Task: estimate the r2SCAN+rVV10 result for monoclinic Ta3TiN6 (P21/c).
Answer: crystallographic density D_x 10.50 g/cm3, decomposition energy (negative if stable) 37 meV atom⁻¹, cohesive energy 7.29 eV atom⁻¹ and density of states at the Fermi level 0.14 per eV per atom